dissociative ionization channel e⁻ + Li(O2CH) → O2CH⁺ + Li + 2e⁻ (gas phase, rearranged cation); r2SCAN-D4//ωB97X-D3(BJ) (remark: not checked against measurements); thermochemical threshold energy at 0 K: 12.77 eV